Simulation summary

| crystal | space group | method | remark | result |
|---|---|---|---|---|
| Mg2Ga9Sn | P4/mmm | DFT-r2SCAN | metallic, and in good metals electrons carry most of the heat | Pugh's ratio B/G 12.0; compressional wave velocity 3.28 km/s; shear wave velocity 0.90 km/s; mean sound speed 1.03 km/s; T_D 115 K; lower limit of lattice thermal conductivity 0.40 W/m·K |
| LaCoGe3 | Cmmm | DFT-r2SCAN | - | NN Co–Ge separation 2.35 Å; NN La–Ge separation 3.15 Å |
| Rb2CaNiF6 | Fm-3m | r2SCAN+U | - | Rb-site V_zz 0.00 ×10²¹ V/m²; Ca-site V_zz 0.00 ×10²¹ V/m²; Ni-site V_zz 0.00 ×10²¹ V/m²; F-site V_zz 5.74 ×10²¹ V/m²; F-site field-gradient asymmetry parameter 0.00 |
| RbLiCdSe2 | I-4m2 | r2SCAN+rVV10 shifted to the HSE06 gap | - | real part of the refractive index at 589 nm with the electric field perpendicular to c 2.35; refractive index n_c at 589 nm 2.36 |
| Mg8PdZn2 | C2/m | DFT-r2SCAN | - | mean atoms-in-molecules (AIM) charge on Mg 1.38 e; mean atoms-in-molecules (AIM) charge on Pd -4.39 e; mean atoms-in-molecules (AIM) charge on Zn -3.32 e |
| ordered AgTe0.5S0.5 | Cm | DFT-HSE06 | - | calculated band-gap energy 0.60 eV |
| K2TlCrCl6 | P21/c | r2SCAN+U+rVV10 | - | effective hole mass along a direction tilted 16° from the normal to the b–c plane 4.8 m₀; b-axis hole effective mass 6.8 m₀; m* of holes at 16° from the c-axis 8.3 m₀ |
| Y6Ge2As3Se | C2/m | DFT-r2SCAN | - | plasma frequency ω_p 2.50 eV; square root of the mean-square Fermi velocity 4.47 ×10⁵ m/s; ρ·λ 38.1 ×10⁻¹⁶ Ω m²; min. plasma freq. 1.95 eV; ω_p,max 3.26 eV; electrical resistivity times electron mean free path (ρ·λ) for transport along the best axis 22.6 ×10⁻¹⁶ Ω m² |